Crystal & Space group & System & Method & ⁶⁹Ga nuclear quadrupole coupling eQV_zz/h [MHz] & Asymmetry parameter of the electric-field-gradient (EFG) tensor & net spin within the atom's Voronoi cell [electrons] & Integrated s spin density inside the atomic PAW sphere [electrons] & N_p↑ − N_p↓ in the atom's PAW sphere [electrons] & Atomic d spin population ρ_d (PAW sphere) [electrons] \\
\hline
wurtzite GaN & P63mc & Li on Ga's site, charge 0, spin 1, about Cs symmetry, nucleus: Ga with 4 N at 1.94 to 1.95 Å, 3.54 Å from the atom with the most spin & HSE & -1.83 & 0.80 & -0.002 & -0.001 & -0.001 & 0.001 \\